Q: What does HSE06 give for double perovskite NaLa2TaO6 (+2% uniaxial strain parallel to [100])?
A: The theoretical band-gap energy is 5.71 eV.

Q: What does v2-sregTM give for Fr5CuO2Po (P4/mmm) (+1.5% uniaxial strain along [110], other dimensions held) (remark: doubtful: the gap is so narrow that the bands may be crossed or inverted)?
A: The theoretical band-gap energy is 0.05 eV.

Task: estimate the PBEsol result for monoclinic OsRuP4 (P2/m) (remark: doubtful).
Answer: average high-frequency dielectric constant 18.64, direction-averaged lattice contribution to the thermal conductivity at 300 K 39.92 W/mK, mean κ_lat of the monoisotopic crystal at T = 300 K 41.83 W/mK and zero-frequency electronic refractive index (directional average) 4.317

Task: estimate the HSE06 result for monoclinic BaSr3Mg2Sb2As2 (Cm).
Answer: longitudinal sound speed in the polycrystalline material 3.983 km/s, polycrystalline shear wave velocity 2.315 km/s and Debye temperature derived from elastic moduli 239.5 K

Q: What does HSE06+D3(BJ) give for monoclinic Ti3Se2S4 (C2/m) (under 2 GPa pressure)?
A: The mean atomic volume is 18.0 Å^3/atom.

Task: estimate the SevenNet-l3i5 (machine-learned potential) result for cubic Hf2MoPt (Fm-3m).
Answer: lowest q = 0 optical phonon frequency ν_opt (minus sign if imaginary) 64.66 1/cm

Q: What does PET-OMat-S (machine-learned potential) give for cubic TiV2Mo (Fm-3m)?
A: The mean atomic volume is 14.8 Å^3/atom.

Task: estimate the PBEsol result for monoclinic Ac3LuO6 (Cm).
Answer: mean separation ⟨d⟩ between actinium and its 7 closest neighbors 2.581 Å and mean separation ⟨d⟩ between lutetium and its 7 closest neighbors 2.516 Å

Task: estimate the PET-OMat-S (machine-learned potential) result for monoclinic Cd3In2GaP3Se3 (Cm) ((010) plane strained biaxially by +1.6%, remaining dimensions unchanged).
Answer: strain energy E_s 5.318 meV/atom and average in-plane stress (tensile positive) 1.894 GPa

Q: What does PBEsol give for tetragonal MgCdSSe (P4/mmm)?
A: The B_0 is 76 GPa.

Q: What does HSE06+BSE give for rhombohedral Ba2LaTaO6 (R-3) (remark: doubtful)?
A: The binding energy of the lowest Q = 0 exciton is 0.672 eV and the n at 589 nm including e–h interaction is 2.192.

Task: estimate the HSE06 result for Mg4Ga4PN3 (I4mm).
Answer: E_form -0.34 eV/atom

Task: estimate the PBEsol result for trigonal K2CoO2F (P-3m1).
Answer: mean atomic volume 12.4 Å^3/atom

Task: estimate the DD-PBE0 result for tetragonal Cs4TlF5 (I4).
Answer: theoretical min. direct gap 7.830 eV

Q: What does r2SCAN give for tetragonal ZrPt2Cu (I4/mmm)?
A: The electronic DOS in a window of about ±0.2 eV centered on the Fermi energy is 0.380 states/eV per atom, the mean Fermi velocity ⟨v_F⟩ is 5.644 10⁵ m/s, the Drude plasma energy ħω_p averaged over directions is 4.830 eV, the Drude plasma frequency for light polarized in the basal plane is 4.256 eV, the c-axis unscreened plasma energy is 5.812 eV and the ρ × λ (directional average) is 13.47 10⁻¹⁶ Ω m².

Q: What does PET-OMAD-S (machine-learned potential) give for tetragonal Sc2Al (I4/mmm)?
A: The mean atomic volume is 20.7 Å^3/atom.

Task: estimate the AK13 result for hexagonal Ba7SrO8 (P-6m2).
Answer: average high-frequency dielectric constant 3.859, zero-frequency electronic refractive index (directional average) 1.964 and optical anisotropy Δn (n_e − n_o) 0.047

Q: What does PET-OMat-S (machine-learned potential) give for cubic Co6In2CN (Fm-3m)?
A: The E_form is -0.04 eV/atom.

Task: estimate the r2SCAN+D3(BJ)-ATM result for rhombohedral CdSiF6 (R-3).
Answer: CBM effective mass 0.60 m0

Q: What does r2SCAN give for Al4NP2Bi (P-4m2)?
A: The mean atomic volume is 19.5 Å^3/atom.

Task: estimate the PBEsol result for orthorhombic YScB4 (Immm).
Answer: B_0 184 GPa

Task: estimate the r2SCAN result for Cu2CoBr4 (I-42m).
Answer: net magnetic moment μ 0.43 Bohr magnetons per atom

Task: estimate the LDA result for NiAs-type PtSn (P63/mmc) (+1.6% biaxial strain in the (11-20) plane).
Answer: electronic DOS in a window of about ±0.2 eV centered on the Fermi energy 0.374 states/eV per atom, mean Fermi velocity ⟨v_F⟩ 9.462 10⁵ m/s, strain energy E_s 6.140 meV/atom and average in-plane stress (tensile positive) 3.063 GPa

Q: What does PBEsol give for ScCdInO4 (R3m) (remark: without LO-TO splitting)?
A: The highest-frequency Γ mode without LO–TO splitting is 577 1/cm.

Task: estimate the PBEsol result for Be2Mg2SeTe3 (P-4m2).
Answer: lowest q = 0 optical phonon frequency ν_opt (minus sign if imaginary) 31.83 1/cm, average high-frequency dielectric constant 6.465 and zero-frequency electronic refractive index (directional average) 2.543

Q: What does PET-OMat-S (machine-learned potential) give for cubic Zn2Si (Fm-3m) (remark: without LO-TO splitting)?
A: The highest-frequency Γ mode without LO–TO splitting is 218 1/cm.

Task: estimate the DD-RSH-CAM result for Ca2AuO2Br (R-3m) (-4.5% biaxial strain in the (0001) plane, other dimensions held).
Answer: theoretical band-gap energy 4.69 eV

Q: What does r2SCAN+rVV10 give for tetragonal NbRh2Al3 (P4/mmm) (-2% (001) biaxial strain)?
A: The mean atomic volume is 14.1 Å^3/atom.

Task: estimate the SevenNet-l3i5 (machine-learned potential) result for BaCuZnAs2 (I-4m2).
Answer: lowest q = 0 optical phonon frequency ν_opt (minus sign if imaginary) -29.44 1/cm

Q: What does PET-OMAD-S (machine-learned potential) give for orthorhombic Ag2TeS (Cmc21)?
A: The B_0 is 57 GPa.

Task: estimate the PET-OMat-S (machine-learned potential) result for CdYAsSe (R3m) (remark: without LO-TO splitting).
Answer: highest-frequency Γ mode without LO–TO splitting 209 1/cm

Task: estimate the rev-vdW-DF2 result for tetragonal ZrAu5Sb (P4/mmm).
Answer: mean atomic volume 20.8 Å^3/atom